We ran DFT-r2SCAN on Y4ZrRuRhN in Cc and found that its B0 is 96 GPa.
We ran DFT-r2SCAN on orthorhombic Sc3PtAu2Si2Sb in Imm2 and found that its B0 is 116 GPa.
We ran r2SCAN+U on monoclinic CmVO4 in P21/c and found that its B0 is 113 GPa.
When TiSnF6 in P1 is calculated with DFT-r2SCAN, the B0 is 13 GPa.
When orthorhombic Cs2InSb2 in Pnma is calculated with r2SCAN+rVV10, the B0 is 15 GPa.
We ran r2SCAN+rVV10 on rhombohedral Ge4Te3S in R-3m and found that its B0 is 29 GPa.
We ran DFT-r2SCAN on monoclinic Na4WO5 in P21/c and found that its B0 is 69 GPa.
When orthorhombic BaCaLa2O2F6 in Pmma is calculated with DFT-r2SCAN, the B0 is 91 GPa.
We ran DFT-r2SCAN on orthorhombic Na2Pt3Pb5 in Cmc21 and found that its B0 is 63 GPa.
We ran r2SCAN+D4 on GaIrSe3 in R3m and found that its B0 is 48 GPa.
When rhombohedral Ba2AsF in R-3m is calculated with DFT-r2SCAN, the B0 is 29 GPa.
When tetragonal Ba2Pd in P42/mnm is calculated with DFT-r2SCAN, the B0 is 20 GPa.